Calculated properties

RuCaBN (P4/nmm), iridium at the ruthenium position (IrRu), 25% Ir substitution
functional: TM
average DOS within approximately ±0.4 eV of the Fermi level: 0.457 states/eV per atom

ZrHf$_{3}$S$_{2}$Se$_{6}$ (P3m1), neutral selenium vacancy defect (VSe) (site 6 of 6), 36-atom cell, μ$_{i}$ = μ$_{i}$(pure element)
functional: MACE-MPA-0+D3(BJ) (machine-learned potential)
defect formation energy: 2.59 eV

Ga7BAs4Sb4 (Amm2), Ge substituting for As (site 1 of 3), 25% Ge
functional: hybrid DFT (HSE06)
theoretical widest DOS gap near the Fermi level E$_{F}$: 0.506 eV
theoretical HOMO-LUMO energy gap ΔE$_{HL}$: 0.000 eV

LaIr2GeP (P4/nmm), (100) surface, 4.1 Å film
functional: DFT (r2SCAN)
average distance from each atom to its closest neighbor: 2.482 Å
film thickness t from the outermost nuclear positions: 2.275 Å
minimum atomic pair distance r$_{min}$: 2.280 Å

BiZr$_{2}$Sc (Cmcm), (001) slab, film 4.3 angstroms in thickness
functional: DFT (PBEsol)
average DOS within approximately ±0.2 eV of the Fermi level: 1.303 states/eV per atom

Ga4Al2P3Sb3 (Pm), neutral Ga-on-Sb antisite (next to 1 Al and 3 Ga), 24-atom cell
functional: hybrid DFT (HSE06)
theoretical HOMO-LUMO energy gap ΔE$_{HL}$: 0.000 eV

AuSr$_{8}$As$_{5}$ (I-4)
functional: hybrid DFT (HSE06)
theoretical widest DOS gap near the Fermi level E$_{F}$: 1.531 eV
theoretical HOMO-LUMO energy gap ΔE$_{HL}$: 1.531 eV

BeNaP (P-6m2), (11-20) slab, film 14.6 angstroms in thickness
functional: hybrid DFT (HSE06)
E$_{vac}$ − E$_{VBM}$: 4.30 eV

W$_{3}$SeS$_{4}$Te (Cm)
functional: rev-vdW-DF2
conduction-band effective mass: 0.55 m0

Pd$_{3}$K$_{2}$Te$_{4}$ (Fmmm)
functional: DFT (r2SCAN)
V/N: 30.5 Å³ per atom

Ca4Cu3Al (Pmm2), neutral Ca vacancy (next to 7 Cu), 32-atom cell
functional: optB88-vdW
average DOS within approximately ±0.4 eV of the Fermi level: 0.653 states/eV per atom

Pt$_{2}$Ta$_{2}$ZrSe$_{10}$ (P3m1), antimony at the platinum position (SbPt) (site 2 of 2), 1/6 substitution
functional: DFT (PBEsol)
remark: doubtful: it includes the strain energy of another functional's geometry
ΔE$_{sub}$: 0.87 eV

YHOSe (P2$_{1}$/m), (010) slab, film 17.8 angstroms in thickness
functional: hybrid DFT (HSE06)
theoretical band-gap energy: 3.27 eV

A15 Nb3Pt (Pm-3n), Cu substituting for Pt, 1 in 8
functional: PBEsol+DMFT
maximum dynamically screened moment of a d shell in the paramagnetic state: 0.141 μ_B
largest instantaneous d-shell magnetic moment: 1.742 μ_B

Bi$_{4}$As$_{3}$ (R-3m), neutral arsenic interstitial (As$_\text{i}$), supercell of 28 atoms, under bismuth-rich conditions
functional: DFT (r2SCAN)
defect formation energy: 0.51 eV

CoNb$_{3}$Hf$_{3}$Sb$_{2}$ (P-62m)
functional: DFT (PBEsol)
average DOS within approximately ±0.4 eV of the Fermi level: 0.605 states/eV per atom
Voigt–Reuss–Hill shear modulus: 73.04 GPa
Young's modulus E in the Hill approximation: 190.0 GPa
C$_{11}$: 256.9 GPa
C$_{12}$: 119.6 GPa
C$_{13}$: 111.5 GPa

Sn$_{2}$CuBa (Cmcm)
functional: DFT (PBEsol)
V/N: 26.4 Å³ per atom

SnIr (P-3m1), antimony at the tin position (SbSn), 1/18 substitution
functional: rMS-RPBEl
average DOS within approximately ±0.4 eV of the Fermi level: 0.424 states/eV per atom

Ru2RhAl3 (P-3m1), (10-10) surface, 18.2 Å film
functional: DFT (PBEsol)
average DOS within approximately ±0.2 eV of the Fermi level: 0.633 states/eV per atom

ThAsS (P4/nmm)
functional: TM
average DOS within approximately ±0.2 eV of the Fermi level: 0.337 states/eV per atom

FeZr$_{6}$As$_{2}$ (P-62m), phosphorus at the arsenic position (PAs), 1/6 substitution
functional: PBEsol+DMFT
maximum dynamically screened moment of a d shell in the paramagnetic state: 0.327 μ_B
largest instantaneous d-shell magnetic moment: 1.786 μ_B

SnLa$_{4}$SbSe$_{2}$ (P2/m), neutral antimony on the selenium site (SbSe) (site 2 of 2), supercell of 32 atoms
functional: DFT (r2SCAN)
mean outward displacement of first-shell atoms from the defect site: 0.038 Å
largest displacement magnitude among host-lattice atoms: 0.045 Å

calcium pyrotantalate (C2/m), (110) slab, film 16.3 angstroms in thickness
functional: AM05
CBM depth below vacuum: 2.18 eV

GaCuOS (P2$_{1}$/c)
functional: r2SCAN+rVV10
remark: doubtful
hole effective mass m$_{h}$* harmonically averaged over directions: 1.796 m0

VO$_{3}$ (C2/m), nitrogen at the oxygen position (N$_\text{O}$) (site 4 of 6), 1/24 substitution
functional: r2SCAN+D3(BJ)
remark: doubtful: it includes the strain energy of another functional's geometry
ΔE$_{sub}$: 4.77 eV

Nb$_{5}$Se$_{4}$ (I4/m), tin at the niobium position (SnNb) (12-fold site), 1/15 substitution
functional: DFT (r2SCAN)
cell length a: 10.08 Å
length of lattice vector c: 3.370 Å
mean distance between the dopant and its 12 nearest neighbours: 2.974 Å
relative change in volume per atom: 0.383 %

Ga$_{2}$InTe$_{3}$ (Cm)
functional: HSE06+D3(BJ)
theoretical band-gap energy: 1.46 eV

Rh$_{12}$Nb$_{3}$Ta (Im-3m)
functional: MS1
average DOS within approximately ±0.4 eV of the Fermi level: 0.488 states/eV per atom
ΔH$_{mix}$ relative to TaRh$_{3}$ (Pm-3m) and NbRh$_{3}$ (Pm-3m): 0.190 meV/atom

CsCl-type IrSc
functional: DFT (r2SCAN)
theoretical band-gap energy: 0.00 eV

Nb$_{2}$Ta$_{8}$C$_{5}$ (P-1), neutral tantalum on the niobium site (TaNb), 30-atom cell, μ$_{i}$ = μ$_{i}$(pure element)
functional: BEEF-vdW
remark: doubtful: it includes the strain energy of another functional's geometry
defect formation energy: -0.15 eV

Cu$_{2}$Ag$_{3}$ (I4/mmm)
functional: DFT (r2SCAN)
V/N: 14.9 Å³ per atom

ZrYAs (P4/nmm)
functional: MS0
remark: doubtful: it includes the strain energy of another functional's geometry
enthalpy of formation: -1.08 eV/atom